According to DFT-r2SCAN, Sc2Fe9Ga8 in R-3m has a ⟨q_Bader⟩(Sc) of 1.53 e, a ⟨q_Bader⟩(Fe) of -0.17 e and a ⟨q_Bader⟩(Ga) of -0.19 e.

At the DFT-r2SCAN level, SnRhMg in F-43m shows a ⟨q_Bader⟩(Mg) of 1.56 e, a ⟨q_Bader⟩(Rh) of -1.66 e and a ⟨q_Bader⟩(Sn) of 0.09 e.

At the DFT-r2SCAN level, CuPt4La2Si3 in P-4m2 shows a ⟨q_Bader⟩(La) of 1.67 e, a ⟨q_Bader⟩(Pt) of -1.40 e, a ⟨q_Bader⟩(Cu) of 0.12 e and a ⟨q_Bader⟩(Si) of 0.71 e.

At the r2SCAN+rVV10 level, Sn5Na2Br12 in C2/m shows a ⟨q_Bader⟩(Na) of 0.87 e, a ⟨q_Bader⟩(Sn) of 1.19 e and a ⟨q_Bader⟩(Br) of -0.64 e.

According to DFT-r2SCAN, In12Pd7Ca2 in P-6 has a ⟨q_Bader⟩(Ca) of 1.45 e, a ⟨q_Bader⟩(Pd) of -0.91 e and a ⟨q_Bader⟩(In) of 0.29 e.

According to DFT-r2SCAN, RhMnTi4 in P4/mmm has a ⟨q_Bader⟩(Ti) of 0.74 e, a ⟨q_Bader⟩(Mn) of -1.30 e and a ⟨q_Bader⟩(Rh) of -1.66 e.

According to DFT-r2SCAN, Sc2Se2S in C2/m has a ⟨q_Bader⟩(Sc) of 1.83 e, a ⟨q_Bader⟩(Se) of -1.23 e and a ⟨q_Bader⟩(S) of -1.18 e.

At the DFT-r2SCAN level, Pt6BaSi4 in P1 shows a ⟨q_Bader⟩(Ba) of 1.39 e, a ⟨q_Bader⟩(Pt) of -1.19 e and a ⟨q_Bader⟩(Si) of 1.44 e.

At the DFT-r2SCAN level, In2MgCa in Pnma shows a ⟨q_Bader⟩(Ca) of 1.34 e, a ⟨q_Bader⟩(Mg) of 1.30 e and a ⟨q_Bader⟩(In) of -1.32 e.

According to DFT-r2SCAN, ZrNb3Ga2C2 in P3m1 has a ⟨q_Bader⟩(Zr) of 1.56 e, a ⟨q_Bader⟩(Nb) of 1.29 e, a ⟨q_Bader⟩(Ga) of -0.78 e and a ⟨q_Bader⟩(C) of -1.93 e.

According to r2SCAN+rVV10, CuAgGe2Te4 in Fmm2 has a ⟨q_Bader⟩(Ag) of 0.15 e, a ⟨q_Bader⟩(Cu) of 0.22 e, a ⟨q_Bader⟩(Ge) of 0.38 e and a ⟨q_Bader⟩(Te) of -0.28 e.

According to r2SCAN+rVV10, NaBaGaSe3 in Pnma has a ⟨q_Bader⟩(Na) of 0.86 e, a ⟨q_Bader⟩(Ba) of 1.47 e, a ⟨q_Bader⟩(Ga) of 1.05 e and a ⟨q_Bader⟩(Se) of -1.12 e.

According to r2SCAN+rVV10, ThNa2GeSe4 in P2/m has a ⟨q_Bader⟩(Na) of 0.86 e, a ⟨q_Bader⟩(Th) of 2.21 e, a ⟨q_Bader⟩(Ge) of 0.78 e and a ⟨q_Bader⟩(Se) of -1.18 e.

According to r2SCAN+rVV10, In3K2RbBr6 in C2/m has a ⟨q_Bader⟩(Rb) of 0.83 e, a ⟨q_Bader⟩(K) of 0.84 e, a ⟨q_Bader⟩(In) of 0.72 e and a ⟨q_Bader⟩(Br) of -0.78 e.

At the r2SCAN+rVV10 level, CaKRb3Cl6 in R-3c shows a ⟨q_Bader⟩(Rb) of 0.86 e, a ⟨q_Bader⟩(K) of 0.85 e, a ⟨q_Bader⟩(Ca) of 1.57 e and a ⟨q_Bader⟩(Cl) of -0.84 e.

According to r2SCAN+rVV10, InAsS3 in Cmc21 has a ⟨q_Bader⟩(In) of 1.40 e, a ⟨q_Bader⟩(As) of 0.90 e and a ⟨q_Bader⟩(S) of -0.77 e.